{"formula": "B at the Σ11 STGB (boundary plane (113), tilt axis [1-10]) in fcc Cu", "case": "interstitial impurity, 4.72 impurity atoms per nm²", "xc": "r2SCAN", "shortest B-Cu distance [Å]": 2.01, "Bader charge of the B solute [e]": -0.34, "expansion normal to the boundary, relative to the clean one [Å]": 0.13}